Computed values

1. NbIr₅Al₄ (P4/mmm): BEEF-vdW electronic DOS in a window of about ±0.2 eV centered on the Fermi energy 0.214 states/eV per atom
2. LiScSn₂O₆ (R3): HSE06+BSE n(589 nm) with excitonic effects 2.053
3. Ga2At3 (I41/amd), +0.75% biaxial strain in the (110) plane: PET-MAD-S 1.6 (machine-learned potential) strain energy 0.315 meV atom⁻¹, mean biaxial stress (tension positive) 0.182 GPa
4. Sr₂CuZnO₄ (P4/mmm), using the Ba₂CuZnO₄ cell parameters: PBEsol+DMFT calculated energy band gap 0.46 eV
5. LaNi2Ge2 (I4/mmm): HSE12 V/N 17.2 Å³/atom
6. Be₃MgSeTe₃ (R3m), uniaxially strained by -2.4% along [0001]: PET-OMat-S (machine-learned potential) V/N 23.6 Å³/atom
7. ScInZnSe₃ (Cmcm): rev-vdW-DF2 calculated minimum direct energy gap 1.258 eV
8. LuScIn₄S₈ (C2/m), ε_biax = -3% in the (010) plane: r2SCAN (remark: without LO-TO splitting) maximum zone-center phonon frequency (no LO-TO splitting) 306 cm-1
9. Mg2Cd3HgTe6 (P3m1): PBEsol bulk modulus 40 GPa
10. TiMo₂Al (Ama2): r2SCAN enthalpy of formation -0.28 eV per atom
11. ScGeIO₆ (P312): RPA@r²SCAN enthalpy of formation -1.36 eV per atom
12. ScLu2AlO6 (C2/m): HSE12s calculated energy band gap 5.87 eV
13. Li₂RuIn (F4̄3m): PBEsol electron-phonon resistivity at 300 K 12.3 micro-ohm cm
14. InGa₃P₂Sb₂ (P4̄m2): r2SCAN enthalpy of formation -0.29 eV per atom
15. AgPS (Pnma): HSE06 calculated minimum direct energy gap 0.998 eV
16. BaSrAuSb (F-43m): PBEsol directional harmonic mean hole mass ⟨1/m_h*⟩⁻¹ 0.238 m_0, shear modulus (VRH average) 20.47 GPa, VRH Young's modulus 52.40 GPa, C11 75.01 GPa, C12 21.96 GPa
17. CdTe (cadmium telluride): r2SCAN mean κ_lat (T = 300 K) 6.616 W/mK, orientation-averaged phonon thermal conductivity at 300 K for isotopically pure material 6.766 W/mK [lab value: thermal conductivity = 6.3 W/(m K) (cubic, 300 K)]
18. In₂AlGaTe₄ (I4̄2m): PET-MAD-S 1.6 (machine-learned potential) frequency of the lowest Γ-point optical mode (negative values denote imaginary frequencies) -32.34 cm-1
19. TaMo₄ (I4/mmm): rev-vdW-DF2 V/N 16.0 Å³/atom
20. Mg3BN3 (P63/mmc), -1.5% uniaxial strain along [1-100]: SCAN0 calculated minimum direct energy gap 3.391 eV
21. VAg (P4/nmm): TM V/N 15.1 Å³/atom
22. Al3BP3As (Pmm2): HSE06 V/N 18.7 Å³/atom
23. V₃Fe₅ (R32), using the Mn₃Fe₅ cell parameters: r²SCAN+rVV10 (remark: doubtful) calculated energy band gap 0.00 eV
24. CaScSe2 (P4/mmm): PET-OMAD-S (machine-learned potential) V/N 21.9 Å³/atom
25. CsLiSnBr2Cl4 (C2): HSE06 average distance d_avg from Cl to the 2 nearest atoms 2.504 Å, average distance d_avg from Br to the 2 nearest atoms 2.737 Å
26. CsCl-type magnesium oxide: HSE06 calculated energy band gap 4.16 eV [lab value: MgO (Fm-3m): band gap = 7.8 eV (direct)]
27. GePdNi2Si2 (P4mm): MACE-MPA-0 (machine-learned potential) V/N 13.6 Å³/atom
28. Co₈B₃C (P422): r2SCAN magnetic moment 0.88 μB per atom
29. LaCuP2 (I-4m2): PBEsol C13 57.24 GPa, C33 158.6 GPa, C44 80.89 GPa, Poisson's ratio (Voigt–Reuss–Hill average) 0.225, polycrystalline longitudinal sound velocity 5.716 km/s, polycrystalline transverse sound velocity 3.405 km/s
30. AlGa₃N₄ (Pm3̄m): r2SCAN calculated density 6.635 g/cm³, average distance from each atom to its closest neighbor 2.091 Å, a-axis lattice constant 4.182 Å, average distance d_avg from Al to the 6 nearest atoms 2.091 Å, average distance d_avg from Ga to the 6 nearest atoms 2.091 Å
31. NiAg₂In (I4/mmm): optB86b-vdW (remark: doubtful) average Fermi velocity 8.217 10⁵ m/s
32. TiMoSi₂C₄ (P3m1), under 4 GPa pressure: r2SCAN electronic DOS in a window of about ±0.2 eV centered on the Fermi energy 0.222 states/eV per atom